crystal & space group & system & theory & remark & result \\
\hline
AlScZr$_{2}$ & Pmm2, #25 & - & r²SCAN & - & density of states N(E) averaged over approximately E$_{F}$ ± 0.2 eV 1.202 states/eV per atom; average Fermi velocity 2.354 10⁵ m/s; orientationally averaged unscreened plasma frequency 3.489 eV; ρ$_{0λ}$ averaged over transport directions 11.26 10⁻¹⁶ Ω m² \\
CaPtCN & P4/nmm, #129 & - & HISS & - & density of states N(E) averaged over approximately E$_{F}$ ± 0.2 eV 0.162 states/eV per atom \\
fcc palladium & - & - & BEEF-vdW & - & density of states N(E) averaged over approximately E$_{F}$ ± 0.2 eV 2.417 states/eV per atom; average Fermi velocity 2.621 10⁵ m/s \\
Al$_{4}$N$_{3}$As & Pmm2, #25 & - & rMS-RPBEl & - & density of states N(E) averaged over approximately E$_{F}$ ± 0.2 eV 0.096 states/eV per atom \\
NbCr$_{2}$Si & Ama2, #40 & in the unit cell of Ta$_{2}$NbSi & AM05 & - & density of states N(E) averaged over approximately E$_{F}$ ± 0.2 eV 0.864 states/eV per atom; largest single-site spin moment (m$_{max}$) 0.001 μ_B \\
In5Ni & P4/mmm & - & OFR2 & - & density of states N(E) averaged over approximately E$_{F}$ ± 0.2 eV 0.543 states/eV per atom \\
La2Ni3Ge & R-3m & - & HSE & doubtful: it relaxed to a cell whose proportions differ from the given one's by over 8% & density of states N(E) averaged over approximately E$_{F}$ ± 0.2 eV 0.527 states/eV per atom \\
W$_{3}$Ti & Ama2, #40 & - & rMS-RPBEl & doubtful & density of states N(E) averaged over approximately E$_{F}$ ± 0.2 eV 0.899 states/eV per atom \\
ZrRh$_{2}$Cu & P4/mmm, #123 & - & SCAN & - & density of states N(E) averaged over approximately E$_{F}$ ± 0.2 eV 0.858 states/eV per atom; average Fermi velocity 3.018 10⁵ m/s \\
A15 Ti$_{3}$Ir & - & - & HSE & - & density of states N(E) averaged over approximately E$_{F}$ ± 0.2 eV 0.817 states/eV per atom \\
Rh$_{2}$AgGa$_{3}$ & P4/mmm, #123 & - & HSE & doubtful: it relaxed to a cell whose proportions differ from the given one's by over 8% & density of states N(E) averaged over approximately E$_{F}$ ± 0.2 eV 0.320 states/eV per atom \\
β1-trinickel silicide & - & +6.75% [110]/[001] shear strain & HSE & - & density of states N(E) averaged over approximately E$_{F}$ ± 0.2 eV 0.339 states/eV per atom; average Fermi velocity 1.991 10⁵ m/s; energy relative to the unstrained structure 20.23 meV per atom; shear stress τ 9.275 GPa \\